{"formula": "AgPt2Se2S2", "sg": "P2/m, no. 10", "xc": "HSE06", "calculated direct band gap [eV]": 1.04}